Simulation summary

We ran r2SCAN+rVV10 on orthorhombic Cd2ZnTe2Se (Cmc21) (T = 300 K) and found that its upper cut-off frequency enclosing 50% of the integrated spectral thermal conductivity κ(ω) is 24 1/cm and its upper cut-off frequency enclosing 90% of the integrated spectral thermal conductivity κ(ω) is 70 1/cm.

When trigonal Ca3Mg2Cu2Sb4 (P-3m1) (T = 300 K) is calculated with r2SCAN+rVV10, the upper cut-off frequency enclosing 50% of the integrated spectral thermal conductivity κ(ω) is 53 1/cm and the upper cut-off frequency enclosing 90% of the integrated spectral thermal conductivity κ(ω) is 105 1/cm.

We ran r2SCAN+U on LiMnF4 (P21/c) (at 300 K) and found that its upper cut-off frequency enclosing 50% of the integrated spectral thermal conductivity κ(ω) is 81 1/cm and its upper cut-off frequency enclosing 90% of the integrated spectral thermal conductivity κ(ω) is 262 1/cm.

We ran r²SCAN on GaAl3N4 (Cm) (at 300 K) and found that its upper cut-off frequency enclosing 50% of the integrated spectral thermal conductivity κ(ω) is 107 1/cm and its upper cut-off frequency enclosing 90% of the integrated spectral thermal conductivity κ(ω) is 307 1/cm.

We ran r²SCAN on olivine-type Mg2SiSe4 (T = 300 K) and found that its upper cut-off frequency enclosing 50% of the integrated spectral thermal conductivity κ(ω) is 46 1/cm and its upper cut-off frequency enclosing 90% of the integrated spectral thermal conductivity κ(ω) is 104 1/cm.

We ran r²SCAN on KH2PO4 (Fdd2) (at 300 K) and found that its upper cut-off frequency enclosing 50% of the integrated spectral thermal conductivity κ(ω) is 54 1/cm and its upper cut-off frequency enclosing 90% of the integrated spectral thermal conductivity κ(ω) is 166 1/cm.

When Sr3Al2P4 (C2/c) (at 600 K) is calculated with r²SCAN, the upper cut-off frequency enclosing 50% of the integrated spectral thermal conductivity κ(ω) is 42 1/cm and the upper cut-off frequency enclosing 90% of the integrated spectral thermal conductivity κ(ω) is 123 1/cm.

We ran r2SCAN+U on monoclinic LaCo3O6 (C2/m) (T = 300 K) and found that its upper cut-off frequency enclosing 50% of the integrated spectral thermal conductivity κ(ω) is 187 1/cm and its upper cut-off frequency enclosing 90% of the integrated spectral thermal conductivity κ(ω) is 346 1/cm.

When AgNiIrF6 (P-31c) (at 600 K) is calculated with r2SCAN+U, the upper cut-off frequency enclosing 50% of the integrated spectral thermal conductivity κ(ω) is 46 1/cm and the upper cut-off frequency enclosing 90% of the integrated spectral thermal conductivity κ(ω) is 146 1/cm.

When rhombohedral Ca3SF3 (R-3) (T = 600 K) is calculated with r²SCAN, the upper cut-off frequency enclosing 50% of the integrated spectral thermal conductivity κ(ω) is 75 1/cm and the upper cut-off frequency enclosing 90% of the integrated spectral thermal conductivity κ(ω) is 164 1/cm.

When CrVMoO7 (P-1) (at 300 K) is calculated with r2SCAN+U, the upper cut-off frequency enclosing 50% of the integrated spectral thermal conductivity κ(ω) is 62 1/cm and the upper cut-off frequency enclosing 90% of the integrated spectral thermal conductivity κ(ω) is 298 1/cm.

We ran r²SCAN on Nb2AlC MAX phase (T = 300 K) and found that its upper cut-off frequency enclosing 50% of the integrated spectral thermal conductivity κ(ω) is 158 1/cm and its upper cut-off frequency enclosing 90% of the integrated spectral thermal conductivity κ(ω) is 231 1/cm.